First-principles data

Task: estimate the SOGGA result for Co2 Fe3 in Fmmm.
Answer: density of states within about 0.4 eV of the Fermi level 0.933 states/eV per atom, spin polarisation near the Fermi level -39.75 % and largest spin moment on one atom 2.537 μB

Q: What does DFT-LDA give for Hg3Mn3Se4Te2 in P3m1 (remark: not the ground state)?
A: The density of states within about 0.4 eV of the Fermi level is 0.444 states/eV per atom, the spin polarisation near the Fermi level is -65.32 % and the largest spin moment on one atom is 4.277 μB.

Q: What does r²SCAN give for W4Nb2C3Si3 in P3m1?
A: The density of states within about 0.4 eV of the Fermi level is 0.424 states/eV per atom.

Q: What does GGA-PBEsol give for Ba3 S6 Ti2 in I4/mmm (under biaxial strain of +0.5% in the (001) plane)?
A: The density of states within about 0.4 eV of the Fermi level is 0.626 states/eV per atom, the spin polarisation near the Fermi level is 10.83 %, the largest spin moment on one atom is 0.125 μB, the energy relative to the unstrained cell is 0.524 meV/atom and the mean in-plane stress, positive in tension is 0.731 GPa.

Task: estimate the HSEsol result for Al6 As4 In1 Sb3 in C2/m (P = 2 GPa).
Answer: density of states within about 0.4 eV of the Fermi level 0.274 states/eV per atom

Q: What does DFT-LDA give for VGe₂ (vanadium digermanide) in P6₂22?
A: The density of states within about 0.4 eV of the Fermi level is 0.532 states/eV per atom.

Q: What does GGA-PBEsol give for ScAl3AsS3 in Immm?
A: The density of states within about 0.4 eV of the Fermi level is 0.504 states/eV per atom and the highest zone-centre vibration of the computed cell is 320.8 cm⁻¹.

Q: What does r²SCAN give for Ag1 F4 Sr1 in I4/mcm (fixed CaAgF₄ cell)?
A: The density of states within about 0.4 eV of the Fermi level is 0.458 states/eV per atom.

Q: What does r²SCAN give for Au1 Ba1 Ge1 Sn2 in I4mm?
A: The density of states within about 0.4 eV of the Fermi level is 0.249 states/eV per atom, the highest zone-centre vibration of the computed cell is 189.0 cm⁻¹ and the energy of mixing from BaAuSn3 and BaAuGe3 in the I4mm structure is 8.275 meV/atom.

Q: What does HSE give for Al4 Co1 Ni1 in P4/mmm?
A: The density of states within about 0.4 eV of the Fermi level is 0.423 states/eV per atom and the highest zone-centre vibration of the computed cell is 332.6 cm⁻¹.

Q: What does GGA-PBEsol give for In3Al2SbTe6 in C2/m?
A: The density of states within about 0.4 eV of the Fermi level is 0.307 states/eV per atom.

Q: What does optB88-vdW give for Al2 Ge1 La1 Zn1 in Fmm2?
A: The density of states within about 0.4 eV of the Fermi level is 0.448 states/eV per atom.